Calculated properties

compound; case; theory; remark; result
reaction AlH(N(CH3)2)2* → AlH(N(CH3)2)* + N(CH3)2* on Al-terminated Al3Ti(110); -; RPBE//rev-vdW-DF2; this method puts whole depositions too far uphill; reaction energy with each species adsorbed separately 0.18 eV
bare W(110) surface; "reaction WCl5 → WCl4* + Cl* at a full inhibitor layer of butanethiol (bound by BuSH → C4H9* + S* + ½ H2; 2.7 per nm²), 1.48 nm² periodic slab model"; r2SCAN+rVV10; "not checked against measurements; the inhibitors move aside, over an unknown barrier"; reaction energy from the separated reactants to the adsorbed products -2.60 eV
a-SiO₂ slab carrying 1.4 free OH per nm² of surface; etch step (*O)3Si(OH) + H2O(g) → (*O)2Si(OH)2 + *OH (H2O breaking the Si-O back bond), Si site, reactant r(Si-O) = 1.62, 1.64, 1.64, 1.66 Å, rupture of the 1.66 Å bond, A_cell = 1.45 nm²; rev-vdW-DF2//r2SCAN+rVV10; "not checked against measurements; one patch of a glass that a learned potential made; one site of one small amorphous model; other bonds change too; the surface is metastable, as it has a lower form"; energy change on forming the product from the separated reactants -1.70 eV
bilayer-stepped 4H-SiC(0001̄), otherwise H-saturated; reaction CH3* + H* → CH4(g) (recombinative desorption) at two neighbouring atoms of a step's edge (Si-CH3 and Si-H), 2.62 nm² simulation cell; HSE06-D3(BJ)//r2SCAN+rVV10; "not checked against measurements; a state with two lone dangling bonds may have a lower, spin-polarized form; a structure isn't fully relaxed; its electronic state is in doubt"; "reaction energy to the separated products 2.95 eV; energy change of reaction up to the adsorbed products 2.75 eV; desorption energy of the volatile product 0.19 eV"
reaction dmpd* → CH3C(CH2)CC(CH2)CH3* + H* on Ru(10-11); dmpd: 2,4-dimethylpentadienyl; rev-vdW-DF2; not checked against measurements; reaction energy with each species adsorbed separately -0.41 eV
reaction BC* → B* + C* on Si-terminated tetragonal WSi2(112); -; RPBE//rev-vdW-DF2; "not checked against measurements; an adsorbed atom has sunk below the surface; the surface itself rearranges"; reaction energy with each species adsorbed separately 0.92 eV
cyclo[CCHCHCHCHCH]* → cyclo[CCCHCHCHCH]* + H* on Mo(110); -; rev-vdW-DF2; not checked against measurements; reaction energy with each species adsorbed separately -0.33 eV
surface reaction MoO₂(NH)(ads) → MoO(OH)N(ads) on Mo/N-terminated β-Mo₂N(001); -; rev-vdW-DF2; this method puts whole depositions too far uphill; reaction energy with each species adsorbed separately 0.40 eV